Computed values

* hexagonal tantalum disilicide, Sb_{Ta} defect, 11.1% Sb: DFT-LDA DOS within ~0.4 eV of E_F 0.312 states/eV per atom